Calculated properties

formula, symmetry, case, experimental value, functional, result
Zn2LaGeO, "Cmcm, orthorhombic", constrained to the LaZn2GeC lattice, -, r2SCAN, electronic DOS in a window of about ±0.2 eV centered on the Fermi energy 0.439 states/eV per atom
La2Pd2Sn, P4/mbm, -, -, PBEsol, electronic DOS in a window of about ±0.2 eV centered on the Fermi energy 0.596 states/eV per atom; arithmetic mean of the Voigt and Reuss shear moduli 30.73 GPa; E_VRH 82.20 GPa; C11 116.9 GPa; C12 60.17 GPa; C13 72.58 GPa
Pt4Fe2MoCu, "P4/mmm, tetragonal", "(001) biaxial strain, ε∥ = +1.5%, ε⊥ = 0", -, vdW-DF-cx, electronic DOS in a window of about ±0.2 eV centered on the Fermi energy 0.683 states/eV per atom; spin polarization P close to the Fermi level -18.54 %; largest single-site spin moment (m_max) 2.926 μ_B
W4Ag, I4/m, -, -, r2SCAN+SOC, electronic DOS in a window of about ±0.2 eV centered on the Fermi energy 0.694 states/eV per atom
Ga3CuAgNi3, "Pmm2, orthorhombic", +1.5% (100) biaxial strain, -, r2SCAN, electronic DOS in a window of about ±0.2 eV centered on the Fermi energy 0.475 states/eV per atom; E_strain 3.413 meV atom⁻¹; ⟨σ∥⟩ (tension positive) 2.879 GPa
SnInCu2, "Pmmn, orthorhombic", Pmmn before relaxation, -, HSE06, electronic DOS in a window of about ±0.2 eV centered on the Fermi energy 0.288 states/eV per atom
CoRu3Hf4, "Pmmm, orthorhombic", -, -, PBEsol, electronic DOS in a window of about ±0.2 eV centered on the Fermi energy 0.533 states/eV per atom; spin polarization P close to the Fermi level 23.90 %; largest single-site spin moment (m_max) 0.579 μ_B; magnetocrystalline anisotropy energy (positive for an easy axis) 0.002 meV atom⁻¹; E_MCA/V (easy axis positive) 0.017 MJ/m³; M_orb for the most magnetic atomic species 0.040 μ_B
Li4EuP3, "P4/mmm, tetragonal", -, -, r2SCAN, electronic DOS in a window of about ±0.2 eV centered on the Fermi energy 0.364 states/eV per atom; spin polarization P close to the Fermi level 22.10 %; arithmetic mean of the Voigt and Reuss shear moduli 38.67 GPa; E_VRH 90.59 GPa; C11 104.3 GPa; C12 26.26 GPa
AgPt3Cu2Al3, Pmm2, -, -, r2SCAN, electronic DOS in a window of about ±0.2 eV centered on the Fermi energy 0.387 states/eV per atom
MoW5, "C2/m, monoclinic", +2.4% (100) biaxial strain, -, r2SCAN, electronic DOS in a window of about ±0.2 eV centered on the Fermi energy 0.434 states/eV per atom; E_strain 32.34 meV atom⁻¹; ⟨σ∥⟩ (tension positive) 13.51 GPa
V2PSe2, "R-3m, rhombohedral", -, -, HLE17, electronic DOS in a window of about ±0.2 eV centered on the Fermi energy 0.975 states/eV per atom
AlWO4, "Cmmm, orthorhombic", +0.75% uniaxial deformation along [010], -, vdW-DF-cx, electronic DOS in a window of about ±0.2 eV centered on the Fermi energy 0.221 states/eV per atom
GaSe, "Fm-3m, cubic", -, -, r2SCAN+D3(BJ), electronic DOS in a window of about ±0.2 eV centered on the Fermi energy 0.400 states/eV per atom; average Fermi velocity 9.930 10⁵ m/s; energy difference ΔE with respect to the I4/mmm phase 37.76 meV atom⁻¹
Au3Sr4Sb, "I4/mmm, tetragonal", -2% (001) biaxial strain, -, rev-vdW-DF2, electronic DOS in a window of about ±0.2 eV centered on the Fermi energy 0.548 states/eV per atom
HfSTe, "P3m1, trigonal", -, -, rev-vdW-DF2, electronic DOS in a window of about ±0.2 eV centered on the Fermi energy 0.252 states/eV per atom
Pd2LaCaAs2, "P-3m1, trigonal", -1.5% (0001) biaxial strain, -, PBEsol, electronic DOS in a window of about ±0.2 eV centered on the Fermi energy 0.253 states/eV per atom; E_strain 7.776 meV atom⁻¹; ⟨σ∥⟩ (tension positive) -4.014 GPa
Al2CuIr2MnZr2, "P-4m2, tetragonal", -, -, PBEsol, electronic DOS in a window of about ±0.2 eV centered on the Fermi energy 0.455 states/eV per atom
Ni7Zr, "P-6m2, hexagonal", -, -, PBEsol, electronic DOS in a window of about ±0.2 eV centered on the Fermi energy 1.587 states/eV per atom; spin polarization P close to the Fermi level -36.52 %; largest single-site spin moment (m_max) 0.239 μ_B
InCdLi2, "F-43m, cubic", -, -, r2SCAN, electronic DOS in a window of about ±0.2 eV centered on the Fermi energy 0.247 states/eV per atom; average Fermi velocity 11.35 10⁵ m/s
CoRh2Ta, "Ama2, orthorhombic", -, -, AM05, electronic DOS in a window of about ±0.2 eV centered on the Fermi energy 0.782 states/eV per atom
TaMoS2Se2, -, "sheet, +4% uniaxial strain along a shortest lattice vector, other dimensions held", -, WC, electronic DOS in a window of about ±0.2 eV centered on the Fermi energy 0.492 states/eV per atom
InPd3, "Pm-3m, cubic", +1.2% (110) biaxial strain, -, r2SCAN, electronic DOS in a window of about ±0.2 eV centered on the Fermi energy 0.759 states/eV per atom; average Fermi velocity 3.687 10⁵ m/s; E_strain 3.043 meV atom⁻¹; ⟨σ∥⟩ (tension positive) 2.585 GPa
Ru2PtAl3, P4/mmm, at 10 GPa, -, PBEsol, electronic DOS in a window of about ±0.2 eV centered on the Fermi energy 0.467 states/eV per atom
In5CN4, "I4/m, tetragonal", -, -, GAM, electronic DOS in a window of about ±0.2 eV centered on the Fermi energy 0.510 states/eV per atom
In3NiAu3Pd2, "P-62m, hexagonal", under 5 GPa pressure, -, LDA, electronic DOS in a window of about ±0.2 eV centered on the Fermi energy 0.384 states/eV per atom
Pt3V, "P6_3/mmc, hexagonal", (0001)-layered antiferromagnetic order, "Pt3V (phase not stated): ordered moment 1 μB (for V, 1.7 K, atomically ordered)", r2SCAN, electronic DOS in a window of about ±0.2 eV centered on the Fermi energy 1.035 states/eV per atom; largest single-site spin moment (m_max) 1.361 μ_B; relative energy vs. FM start -7.78 meV per V atom
SnFeMn2, "P4/mmm, tetragonal", -, -, LDA, electronic DOS in a window of about ±0.2 eV centered on the Fermi energy 0.818 states/eV per atom; average Fermi velocity 2.299 10⁵ m/s; spin polarization P close to the Fermi level 13.54 %; largest single-site spin moment (m_max) 2.029 μ_B; magnetocrystalline anisotropy energy (positive for an easy axis) 0.020 meV atom⁻¹; E_MCA/V (easy axis positive) 0.238 MJ/m³
Au, "P6/mmm, hexagonal", -, -, rSCAN, electronic DOS in a window of about ±0.2 eV centered on the Fermi energy 0.261 states/eV per atom; average Fermi velocity 15.01 10⁵ m/s
MnTe, "F-43m, cubic", +1.5% (111) biaxial strain, "unstrained MnTe (NiAs type, P63/mmc): ordered moment 5 μB (for Mn)", LDA, electronic DOS in a window of about ±0.2 eV centered on the Fermi energy 0.850 states/eV per atom; average Fermi velocity 2.717 10⁵ m/s; spin polarization P close to the Fermi level -43.49 %; largest single-site spin moment (m_max) 3.981 μ_B; magnetocrystalline anisotropy energy (positive for an easy axis) -0.068 meV atom⁻¹; E_MCA/V (easy axis positive) -0.384 MJ/m³
Ni2Mo3W3, "P4mm, tetragonal", +3% shear deformation between [001] and [110], -, r2SCAN+rVV10, electronic DOS in a window of about ±0.2 eV centered on the Fermi energy 0.761 states/eV per atom; E_strain 6.135 meV atom⁻¹; shear stress 4.585 GPa
PdPt3Ge4, "Pm, monoclinic", -, -, OFR2, electronic DOS in a window of about ±0.2 eV centered on the Fermi energy 0.261 states/eV per atom
Pt5Ni2RuTi2, "P4/mmm, tetragonal", constrained to the Ti2RuNi2Al5 lattice, -, HSE06, electronic DOS in a window of about ±0.2 eV centered on the Fermi energy 0.856 states/eV per atom